DFT (PBEsol) run on C40 Si2V, [11-20] axis strained uniaxially by -1.2% finished: lowest Γ-point phonon frequency excluding acoustic modes (imaginary reported as negative) = 156.6 cm^-1
r2SCAN+D3(BJ) run on C2INO (P-1, triclinic) finished: lowest Γ-point phonon frequency excluding acoustic modes (imaginary reported as negative) = 31.94 cm^-1
DFT (PBEsol) run on WSnO4 (Pnna), +1.5% biaxial strain in the (001) plane, other dimensions held finished: lowest Γ-point phonon frequency excluding acoustic modes (imaginary reported as negative) = 25.14 cm^-1
DFT (PBEsol) run on CuPtSrZn (R3m, rhombohedral) finished: lowest Γ-point phonon frequency excluding acoustic modes (imaginary reported as negative) = 69.86 cm^-1, phonon resistivity ρph perpendicular to c at T = 300 K = 9.768 micro-ohm cm, phonon-limited electrical resistivity ρc at 300 K = 46.90 micro-ohm cm, λep = 0.278, mean free path le of conduction electrons at 300 K = 12.49 nm
MACE-MPA-0 (machine-learned potential) run on LaAgOSe (P4/nmm), -2% uniaxial strain along [001] finished: lowest Γ-point phonon frequency excluding acoustic modes (imaginary reported as negative) = 42.49 cm^-1
DFT (PBEsol) run on KNa2Sc3Se6 (Cm) finished: lowest Γ-point phonon frequency excluding acoustic modes (imaginary reported as negative) = 97.03 cm^-1, mean high-frequency relative permittivity = 7.150, orientationally averaged refractive index in the long-wavelength limit = 2.674
DFT (PBEsol) run on HfZr2CN2 (Imm2) finished: lowest Γ-point phonon frequency excluding acoustic modes (imaginary reported as negative) = 156.8 cm^-1, λep = 0.512, mean free path le of conduction electrons at 300 K = 7.987 nm
r2SCAN meta-GGA run on CdSe2Te2Zn3 (Pm, monoclinic), biaxially strained by -1.2% in the (010) plane finished: lowest Γ-point phonon frequency excluding acoustic modes (imaginary reported as negative) = 39.05 cm^-1